Simulation summary

- Pd2AgSb in P4/mmm: PET-OMat-S (machine-learned potential) (remark: doubtful: it relaxed to a cell whose proportions differ from the given one's by over 8%) B_0 117 GPa
- Fe6PtPdNi2 in P4mm, -1.5% biaxial strain in the (001) plane: PBEsol V/N 11.9 A^3/atom
- LaGdNi4Ga2 in P-6m2, at 12 GPa: PBEsol+U calculated band gap 0.00 eV
- Cd3S2Te in Cm, +4.5% biaxial strain in the (001) plane: PBEsol electron effective mass m* 0.08 m_0
- Ti7AlN2 in Fm-3m: r²SCAN B_0 172 GPa
- Na2LiCoH6 in P-3m1: MACE-MPA-0 (machine-learned potential) lowest optical-branch frequency at the BZ center (negative for an imaginary mode) 136.4 1/cm
- Zr2PtS6 in P-3m1: rev-vdW-DF2 B_0 42 GPa
- Ag4Ge in P4/nbm: r²SCAN (remark: doubtful) density of states N(E) averaged over approximately E_F ± 0.2 eV 0.328 states/eV per atom
- Nb7Ru in Im-3m, +1.5% uniaxial strain along [001]: r²SCAN mass density 8.990 g/cm^3, nearest-neighbor distance averaged over all atoms 2.825 Å, shortest center-to-vertex distance in the Ru coordination polyhedron 2.825 Å, distance from Ru to its farthest first-shell neighbor 2.825 Å, avg. transverse strain ε_T -0.473 %
- Y9Al3SO2 in P-3m1, -0.75% uniaxial strain along [0001]: r²SCAN lattice parameter a 6.873 Å, cell length c 8.340 Å, mass density 4.599 g/cm^3, nearest-neighbor distance averaged over all atoms 2.586 Å, shortest center-to-vertex distance in the Al coordination polyhedron 3.400 Å, distance from Al to its farthest first-shell neighbor 3.439 Å
- Ru2B3 in P6_3/mmc, at 5 GPa: r²SCAN volume change -1.551 %
- Rb2MnFeC6N6 in Fm-3m, on the lattice of Cs2MnFeC6N6: HSE06 (remark: doubtful: a control may not isolate what it is meant to, or may not be quite as described) net magnetization 0.06 μ_B/atom